crystal	space group	system	functional	remark	result
NbRuCu	I4mm	Ti substituting for Nb, 1 in 9	PET-MAD-S 1.6 (machine-learned potential)	-	substitution energy E_sub -0.55 eV
CaCo2N2	I4/mcm	-	PBEsol	-	formation energy from the elements -0.42 eV per atom
(110)-oriented HLiTe surface	Pmc2_1	3.7 Å thick film	PBEsol+D3(BJ)	doubtful: it includes the strain energy of another functional's geometry	surface energy per unit area 0.31 J/m²
Ag3Au12Pd	P4/mmm	neutral gold monovacancy (V_Au) (site 5 of 5), 32-atom cell, μi = μi(pure element)	r2SCAN	-	E_form 0.54 eV
Mg13Ag2	P-1	Cu substituting for Ag, 1 in 6	r2SCAN	-	density of states within about 0.4 eV of the Fermi energy 0.334 states/eV per atom
F5MnRb2	P4/mmm	nickel substituting for manganese (Ni_Mn), 1/4 substitution	PBEsol	doubtful: the moment doesn't fit the electron count, so bands are partly filled on this k-mesh	net spin magnetisation per cell 2.318 Bohr magnetons; largest atomic spin magnetic moment 3.240 Bohr magnetons
GeSi7Sn4	Cm	neutral silicon monovacancy (V_Si) (site 2 of 7), 36-atom supercell	r2SCAN	-	density of states within about 0.4 eV of the Fermi energy 0.155 states/eV per atom
CaP4Y2Zr	P2/m	neutral antisite zirconium on the calcium sublattice (Zr_Ca), 32-atom cell, μi = μi(pure element)	r2SCAN	-	E_form -1.00 eV